[r2SCAN+U] triclinic Tl2Pu3TeO12 in P-1: energy of formation = -2.1 eV per atom
[r2SCAN+U] monoclinic Mn2Nb3VO12 in Pc: energy of formation = -2.7 eV per atom
[r2SCAN+rVV10] Ba3GaAs3 in Cmce: energy of formation = -1.2 eV per atom
[r2SCAN] orthorhombic LaNi2Al in Pmma: energy of formation = -0.4 eV per atom
[r2SCAN+rVV10] trigonal KMgAlCl6 in P-31c: energy of formation = -2.1 eV per atom
[r2SCAN] orthorhombic MoRh2Cu in Pmmn: energy of formation = -0.1 eV per atom
[r2SCAN+rVV10] monoclinic KPbBiSe3 in P21/m: energy of formation = -0.8 eV per atom
[r2SCAN] monoclinic CaMg3Pt2 in C2/m: energy of formation = -0.7 eV per atom